Computed values

Crystal & Symmetry & Case & Theory & Remark & Result \\
\hline
Cr2InB2 & Cmmm & - & SevenNet-l3i5 (machine-learned potential) & without LO-TO splitting & highest optical phonon frequency at Γ 964 cm^-1 \\
lead indium oxide (Pb$_2$In$_2$O$_5$) & P4/mmm & - & DFT (r2SCAN) & - & average volume per atom 15.5 Å3/atom \\
scandium indium yttrium nitride (Sc$_2$InYN$_4$) & C2/m & - & DFT (r2SCAN) & - & lowest zone-center optical phonon frequency (negative if imaginary) 121.8 cm^-1; directionally averaged lattice thermal conductivity κ$_L$ at 300 K 9.745 W/m-K; directionally averaged lattice thermal conductivity at 300 K without isotope scattering 9.750 W/m-K \\
Ba$_3$BrCl$_5$ & Amm2 & - & DFT (PBEsol) & - & G$_H$ 11.81 GPa; Hill Young's modulus E$_H$ 31.43 GPa; ω$_{max}$(Γ) of the simulation cell 208.7 cm^-1; E$_{mix}$ (ref. BaBr$_2$ and BaCl$_2$, both P-62m) 17.99 meV atom⁻¹; VRH Poisson's ratio 0.331; aggregate compressional wave velocity V$_P$ 3.319 km s⁻¹ \\
Cd5ZnSSe5 & R3 & - & r2SCAN0 & - & computed smallest direct gap 2.773 eV \\
silver lead sulfide (Ag$_2$PbS$_3$) & Cmc2$_1$ & fixed Ag$_2$GeS$_3$ cell & DFT (r2SCAN) & doubtful: this method may have relaxed the cell to another structure than the given one & density of states within about 0.4 eV of the Fermi energy 0.475 states/eV per atom \\
Ni-Cu-Al compound Ni$_2$CuAl & P4/mmm & - & DFT (PBEsol) & - & average volume per atom 11.1 Å3/atom \\
scandium sodium telluride (ScNaTe$_2$) & P-42$_1$m & fixed ScAgTe$_2$ cell & AM05 & - & computed smallest direct gap 0.543 eV \\
strontium tin fluoride (SrSnF$_6$) & P312 & - & WC & - & C$_{33}$ 58.79 GPa; C$_{44}$ 30.68 GPa; VRH Poisson's ratio 0.328; aggregate compressional wave velocity V$_P$ 3.321 km s⁻¹; transverse acoustic velocity v$_T$ in polycrystalline form 1.681 km s⁻¹; Debye temperature Θ$_D$ from the average sound velocity 215.9 K \\
Cs$_3$NaAu$_2$AsP & Pm & - & DFT (PBEsol) & doubtful: it relaxed to a cell whose proportions differ from the given one's by over 8% & harmonic mean of the directional hole effective masses 0.623 m_0 \\
BaAg2InSn & Imm2 & - & r2SCAN+SOC & - & density of states within about 0.2 eV of the Fermi energy 0.418 states/eV per atom \\
Hf$_2$Zr$_2$Se$_4$STe$_3$ & Pm & - & HSE06+D3(BJ) & - & average volume per atom 25.4 Å3/atom \\